Task: estimate the PBE0-D3(BJ)//ωB97X-D3(BJ) result for the reaction GeF<sub>4</sub>(g) + e⁻ → GeF<sub>3</sub>⁻(g) + F(g) (remark: not checked against measurements).
Answer: thermochemical threshold E<sub>th</sub>(0 K) 1.42 eV

Q: What does ωB97M-V//ωB97X-D3(BJ) give for the gas-phase dissociative ionization e⁻ + CuEt → Cu⁺ + C2H5 + 2 e⁻ (remark: not checked against measurements)?
A: The thermochemical threshold E<sub>th</sub>(0 K) is 9.89 eV.

Task: estimate the r2SCAN-D4//ωB97X-D3(BJ) result for the reaction BCl<sub>2</sub>(PH<sub>3</sub>)(g) + e⁻ → BCl<sub>2</sub>⁻(g) + PH<sub>3</sub>(g) (remark: not checked against measurements).
Answer: thermochemical threshold E<sub>th</sub>(0 K) -0.16 eV

Q: What does ωB97M-V//ωB97X-D3(BJ) give for the gas-phase dissociative ionization e⁻ + RhCp(CO)2 → Rh(CO)2⁺ + Cp + 2 e⁻ (remark: not checked against measurements; a ground state's spin is unsure)?
A: The thermochemical threshold E<sub>th</sub>(0 K) is 11.39 eV.

Task: estimate the ωB97M-V//ωB97X-D3(BJ) result for the gas-phase electron-impact dissociative ionization SnF<sub>4</sub>(AsH<sub>3</sub>) + e⁻ → F⁺ + SnF<sub>3</sub>(AsH<sub>3</sub>) + 2e⁻ (remark: not checked against measurements).
Answer: thermochemical threshold E<sub>th</sub>(0 K) 22.05 eV

Task: estimate the ωB97M-V//ωB97X-D3(BJ) result for the gas-phase dissociative electron attachment e⁻ + CrO(OH) → CrO + OH⁻ (remark: not checked against measurements).
Answer: thermochemical threshold E<sub>th</sub>(0 K) 2.82 eV

Task: estimate the r2SCAN-D4//ωB97X-D3(BJ) result for the gas-phase dissociative ionization e⁻ + RhCp(C2H4) → Rh(C2H4) + Cp⁺ + 2 e⁻ (remark: not checked against measurements).
Answer: thermochemical threshold E<sub>th</sub>(0 K) 11.47 eV

Task: estimate the PBE0-D3(BJ)//ωB97X-D3(BJ) result for the gas-phase dissociative ionization e⁻ + AlCl(OSiMe3) → AlCl⁺ + OSiMe3 + 2 e⁻ (remark: not checked against measurements).
Answer: thermochemical threshold E<sub>th</sub>(0 K) 12.78 eV